Crystal & Method & Remark & Activation barrier from the adsorbed reactant [eV] \\
\hline
MoO$_{2}$(C$_{2}$H$_{5}$)Cl* → MoO$_{2}$Cl* + C$_{2}$H$_{5}$* on Mo(110) & optB88-vdW//rev-vdW-DF2 & the same calculation in rev-vdW-DF2 missed its lab check; the barrier may be too low, as DFT didn't follow the whole path; an earlier saddle may be higher & 0.35 \\